Simulation summary

Compound	Symmetry	Method	Remark	Result
La2BiAs	No. 123	r2SCAN+D4	-	volume per atom 33.1 Å³/atom
MoMn2Ga	No. 225	r2SCAN+rVV10	doubtful	E_f -0.11 eV per atom
Ti2CoNiSi2	R3m	PBEsol	-	volume per atom 14.3 Å³/atom
BaHg2	No. 74	PBEsol	-	calculated density 10.03 g/cm^3; mean nearest-neighbour (NN) spacing 3.148 Å; a 5.138 Å; b lattice parameter 7.884 Å; c-axis length 8.800 Å; mean distance d_avg of the 4 nearest atoms from the Hg site 3.039 Å